According to r²SCAN+rVV10, the reaction O-H* + [Cu(iPr-amd)]2 → O-Cu2(iPr-amd)* + HiPr-amd (first ligand exchange; iPr-amd = N,N'-diisopropylacetamidinato) on α-cristobalite SiO2(101) with 4.9 single silanols per nm² (1.63 nm² cell) (remark: this method missed its lab check on barriers) has an activation barrier (from the adsorbed state) of 0.48 eV, a transition-state energy (relative to the separated reactants) of -1.20 eV, a reverse barrier (from the adsorbed products) of 0.06 eV and an overall barrier (largest rise from any state to a later one, desorption included) of 1.75 eV.